VZrHf2O8 (No. 65), (001) biaxial strain, ε = -1.2% by SCAN → maximum local spin moment 0.983 μ_B